Simulation summary

formula & symmetry & expt. & functional & remark & formation energy [eV per atom] \\
\hline
orthorhombic AlB$_{2}$N$_{2}$P & Imm2 & - & PBE+D3 & doubtful: it includes the strain energy of another functional's geometry & -0.7 \\
α-cristobalite SiO$_{2}$ & - & formation enthalpy = -216.9 kcal/mol (α-cristobalite, 298 K) & PBE+D3 & - & -2.7 \\